tetragonal niobium oxide (NbO₂) in I4₁/a, at T = 600 K by DFT-r2SCAN → wavenumber below which modes carry 50% of the heat in a polycrystal with 100 nm grains 92 cm⁻¹, wavenumber below which modes carry 90% of the heat in a polycrystal with 100 nm grains 255 cm⁻¹
rhombohedral Sr₃InB₃O₉ in R3̄, at T = 600 K by DFT-r2SCAN → wavenumber below which modes carry 50% of the heat in a polycrystal with 100 nm grains 54 cm⁻¹, wavenumber below which modes carry 90% of the heat in a polycrystal with 100 nm grains 200 cm⁻¹